Calculated properties

compound, case, method, remark, result
"amorphous Si₂N₂O with surface coverages of 1.7 nm⁻² for NH₂, 3.4 nm⁻² for OH and 3.4 nm⁻² for NH", "reaction O-[C3H9Si]* + MoCl5 → O-MoCl4* + [C3H9Si]Cl at a full inhibitor layer of (dimethylamino)trimethylsilane (bound by SiMe3(NMe2) + H* → SiC3H9* + C2H7N; 2.5 per nm²), less one molecule per cell,, 1.18 nm² cell", HSE06-D3(BJ)//r2SCAN+rVV10, not checked against measurements; its edge-sharing tetrahedra may be unusually reactive; one patch of a glass that a learned potential made; the slab has a lower form, ΔETS (vs. separated reactants) 1.42 eV; energy of the separated products relative to the separated reactants -0.02 eV
bare Cu(111), "reaction [C5H7O2]* + HfCp2Cl2 → Cl* + [C5H7O2]Hf(C5H5)2Cl* (HfCp2Cl2 = dichlorobis(cyclopentadienyl)hafnium) at a full inhibitor layer of acetylacetone (enol) (bound by Hacac → C5H7O2* + ½ H2; 2.7 per nm²), 1.48 nm² cell", r2SCAN+rVV10, not checked against measurements; a higher saddle may lie on the way; an unconfirmed saddle, ΔETS (vs. separated reactants) -0.01 eV; energy barrier with respect to the adsorbed state 0.83 eV
clean W(110), "reaction [C8H20NSi]* + HfCl4 → Cl* + [C8H20NSi]HfCl3* at a full inhibitor layer of butyl(dimethylamino)dimethylsilane (bound by SiMe2(nBu)(NMe2) → SiC8H20N* + ½ H2; 2.0 per nm²), 1.48 nm² cell", optB88-vdW//r2SCAN+rVV10, "not checked against measurements; from a constrained structure, not a true saddle", ΔETS (vs. separated reactants) 0.73 eV; energy barrier with respect to the adsorbed state 1.31 eV
"hydroxylated m-ZrO₂(1̄11), bridging OH coverage 4.5 nm⁻²", "reaction O-[C3H9Si]* + HfCl4 → O-HfCl3* + [C3H9Si]Cl at a full inhibitor layer of (dimethylamino)trimethylsilane (bound by SiMe3(NMe2) + H* → SiC3H9* + C2H7N; 3.0 per nm²), less one molecule per cell,, 1.33 nm² cell", r2SCAN+rVV10, not checked against measurements, ΔETS (vs. separated reactants) -0.94 eV; energy barrier with respect to the adsorbed state 1.33 eV; energy of the adsorbed products relative to the separated reactants -2.44 eV; energy of the separated products relative to the separated reactants -1.59 eV
clean Ru(0001), "reaction [C5H14NSi]* + Hf(OtBu)4 → OtBu* + [C5H14NSi]Hf(OtBu)3* (Hf(OtBu)4 = tetrakis(tert-butoxo)hafnium) at a full inhibitor layer of (dimethylamino)trimethylsilane (bound by SiMe3(NMe2) → SiC5H14N* + ½ H2; 1.9 per nm²), less one molecule per cell,, 1.57 nm² cell", r2SCAN+rVV10, "not checked against measurements; from a constrained structure, not a true saddle", ΔETS (vs. separated reactants) 1.53 eV; energy barrier with respect to the adsorbed state 2.77 eV
"hydroxylated anatase TiO2(001), with 4.7 terminal OH per nm²", "reaction O-H* + SiCl4 → O-SiCl3* + HCl (first ligand exchange), 1.28 nm² cell", ωB97M-V//r2SCAN+rVV10, r2SCAN+rVV10 missed its lab check on barriers; a lower path may exist; the saddle covers only part of the step, relative energy of the transition state (zero = separated reactants) 0.17 eV; reverse activation barrier measured from the adsorbed final state 1.02 eV
amorphous HfO₂ with 6.7 OH/nm², "reaction O-H* + Hf(NMe2)4 → O-Hf(NMe2)3* + HNMe2 (Hf(NMe2)4 = tetrakis(dimethylamido)hafnium) at a full inhibitor layer of butylphosphonic acid (bound by BuPO3H2 + OH* → PC4H10O3* + H2O; 3.3 per nm²), 1.19 nm² cell", optB88-vdW//r2SCAN+rVV10, "not checked against measurements; from a constrained structure, not a true saddle; one patch of a glass that a learned potential made", "ΔETS (vs. separated reactants) 1.34 eV; energy barrier with respect to the adsorbed state 2.39 eV; increase in TS energy caused by the inhibitor, relative to the uninhibited surface, each at its best site 3.36 eV"
clean TiN (100) facet, "reaction [C4H9S]* + Ru(C6H6)(chd) → [C4H9S]Ru(C6H6)* + chd (Ru(C6H6)(chd) = (benzene)(1,3-cyclohexadiene)ruthenium) at a full inhibitor layer of butanethiol (bound by BuSH → C4H9S* + ½ H2; 5.6 per nm²), 1.78 nm² cell", rev-vdW-DF2//r2SCAN+rVV10, "not checked against measurements; from a constrained structure, not a true saddle; its electronic state is in doubt; the reference layer relaxed to a lower form", ΔETS (vs. separated reactants) 5.54 eV; energy barrier with respect to the adsorbed state 5.95 eV